DFT results

GeSiTe$_{3}$ (space group P1) / HSE06 / calculated bandgap 1.64 eV
PbLi$_{2}$O$_{3}$ (space group C2/c) / r²SCAN / E$_{ST}$(h⁺) 0.637 eV / self-trapped hole level depth 1.89 eV
VSc$_{17}$Cu$_{18}$O$_{36}$ (space group P$\bar{3}$m1) / r2SCANh / E$_{form}$ -2.60 eV per atom
Si$_{3}$As$_{4}$ (space group I$\bar{4}$2m), (001) surface / r2SCAN+rVV10 / ionization potential 5.15 eV
HgMgSe$_{2}$ (space group I$\bar{4}$2d) / r²SCAN / r2SCAN electronic dielectric constant 6.49
Bi$_{5}$CsTe$_{8}$ (space group C2/m) / r2SCAN+rVV10 / modulus of rigidity 12 GPa / tensile modulus 31 GPa
InCd$_{2}$CuS$_{4}$ (space group I$\bar{4}$2m) / r2SCAN+rVV10 / K$_{0}$ 69 GPa
Ti$_{3}$SiN (space group Cmcm) / r²SCAN / K$_{0}$ 189 GPa
Ta$_{16}$GeC$_{8}$As$_{7}$ (space group P$\bar{6}$m2) / r²SCAN / E$_{form}$ -0.65 eV per atom
Al$_{3}$GaLa (space group I4mm) / r2SCAN, from the Fermi surface / mean free-carrier plasma frequency ω$_{pl}$ 5.07 eV
Ti$_{10}$Ge$_{3}$As$_{3}$ (space group P$\bar{6}$2m) / LDA / surface energy of the most stable facet and termination 1.38 J/m^2 / work function ϕ of the energetically favoured termination of the easiest-to-form crystal face 4.30 eV
AlSr$_{2}$O$_{3}$Br (space group P2$_{1}$/c), (001) surface / r²SCAN / surface energy σ 0.36 J/m^2
TiHf$_{5}$Sr$_{24}$O$_{36}$ (space group P$\bar{3}$) / r2SCAN0 / volumetric mass density 5.94 g cm⁻³ / decomposition energy ΔE$_{d}$ (compound minus competing phases) 70 meV per atom
trirutile MgSb$_{2}$O$_{6}$ / r2SCAN+rVV10 / volumetric mass density 6.03 g cm⁻³ / decomposition energy ΔE$_{d}$ (compound minus competing phases) -138 meV per atom / cohesive energy 4.75 eV per atom [lab value: density 5.7 g/cm³ (bystromite, natural mineral)]
YBiMgSe4 (space group P2/m) / r2SCAN+rVV10 / K$_{0}$ 51 GPa
Nb$_{25}$Ba$_{4}$O$_{40}$ (space group P2/m) / r²SCAN / modulus of rigidity 87 GPa / tensile modulus 226 GPa